First-principles data

Compound, Symmetry, Case, Method, Remark, Result
Ca3Au4Sn, #166, "Cu_Au defect (14-fold site), 1 in 16", r2SCAN meta-GGA, -, energy of substitution 1.3 eV
YPtPdIn, F-43m, "Zn substituting for Pt, 1 in 8", r²SCAN+SOC, doubtful: it includes the strain energy of another functional's geometry, energy of substitution 1.3 eV
CrB2, #194, "V_B^× defect (site 3 of 3), 48-atom cell", r2SCAN meta-GGA, doubtful, spin polarization ratio near the Fermi energy -3.48 %; largest single-site spin moment (m_max) 1.713 Bohr magnetons
Sc3ZnAl2, P4/mmm, "(110) surface, 4.6 Å film", r²SCAN+rVV10, "doubtful: the cells may differ in a second way, such as a distortion that only some of them made, so their differences needn't come from the stated change", workfunction 3.4 eV
Ag2ZrCl6, #148, -, DFT (PBEsol), -, mean atomic volume 24 Å3/atom
stannite Cu2CdSnS4, I-42m, "Ca substituting for Cu, 1 in 8", HSE06 hybrid DFT, -, calculated gap between the highest occupied and lowest unoccupied levels 0.000 eV
PtTa2S2Se4, #12, "sheet, 2 layers", DFT-LDA, -, workfunction 5.5 eV
CaYRhPd, F-43m, "neutral Pd vacancy, 32-atom cell, from the pure elements", PET-OMat-S (machine-learned potential), -, E_f 1.3 eV
Pd3InAs, P1, "Ag substituting for In (site 1 of 2), 1 in 6", rev-vdW-DF2, -, N(E) within ~0.4 eV of E_F 0.410 states/eV per atom
ScNi5Ga7, #44, -, r2SCAN meta-GGA, -, E_f -0.4 eV atom⁻¹
B2 TiRu, -, -, MS2, -, N(E) within ~0.4 eV of E_F 0.254 states/eV per atom
LaPdSb2, P4/nmm, "(100) surface, 9.0 Å film", HSE06 hybrid DFT, -, calculated band gap 0.0 eV
Pd8AgGa2, C2/m, -, PET-OMAD-S (machine-learned potential), -, B_0 166 GPa
YSc3Zn8, #156, -, r2SCAN meta-GGA, -, cell length a 5.282 Å; c-axis length 8.502 Å
Ta13Nb3, #38, "V_Ta^× defect (site 3 of 7), 32-atom cell, Ta-rich", MS0, doubtful: it includes the strain energy of another functional's geometry, E_f 3.1 eV
Ag2ClBr, I-42d, "(110) surface, 6.4 Å film", r2SCAN meta-GGA, -, valence band maximum below the vacuum level 6.6 eV
La9In3O2, P-3m1, "neutral In interstitial, 28-atom cell, from the pure elements", BEEF-vdW, doubtful: it includes the strain energy of another functional's geometry, E_f 2.1 eV
CoNiCuAl3, P4mm, -, DFT (PBEsol), -, N(E) within ~0.2 eV of E_F 0.327 states/eV per atom; spin polarization ratio near the Fermi energy 17.09 %; modulus of rigidity (Hill average) 88.25 GPa; Young's modulus (Voigt–Reuss–Hill average) 224.2 GPa; stiffness matrix element C11 234.5 GPa; stiffness matrix element C12 130.6 GPa
TaHg3, Pm-3m, "Pb substituting for Hg, 8.33% Pb", r2SCAN meta-GGA, -, N(E) within ~0.4 eV of E_F 0.318 states/eV per atom
Y4Ga2N, I4/mmm, "(001) surface, 22.3 Å film", PET-OMat-S (machine-learned potential), -, surface energy per unit area 0.5 J m-2
(110) Sc5SiS4 surface, #87, 11.6 Å film, HSE12s, doubtful: it includes the strain energy of another functional's geometry, surface energy per unit area 0.9 J m-2
B-type Sc2O3, C2/m, "Cu substituting for Sc (site 2 of 3), 1 in 12", HSE06 hybrid DFT, -, cell length a 13.27 Å; lattice parameter b 3.197 Å; c-axis length 7.931 Å; volume change per atom 0.107 %
Mg4AgGa5, #123, -, DFT (PBEsol), without LO-TO splitting, highest phonon wavenumber at q = 0 (without LO–TO splitting) 228 1/cm
Co3Ni3Cu, #176, "Zn_Ni defect, 1 in 12", r2SCAN meta-GGA, -, "cell length a 6.577 Å; c-axis length 4.050 Å; doped-site bond distance d_avg, averaged over the 12 nearest neighbours 2.510 Å; volume change per atom 0.759 %"